Simulation summary

According to HISS, interstitial H near the interface of amorphous ZrO2 on amorphous Al2O3 (5.8 Å into the amorphous ZrO2 from interface 2, bonded to 1 O at charge +1, bonded to 2 Zr at charge -1) (remark: one site in one model; a metastable level in HSE06; the H stays a proton, with its electrons on the stack's own atoms; the same calculation in HSE06 missed its lab check) has an E<sub>t</sub> − E<sub>v</sub> (0/-1), a-ZrO<sub>2</sub> of 3.46 eV.